- GeBi$_{2}$Te$_{4}$, substitutional I on the Te site (3-fold site) in a sheet, site fraction 1/16: PET-OMat-S (machine-learned potential) ΔE$_{sub}$ -0.14 eV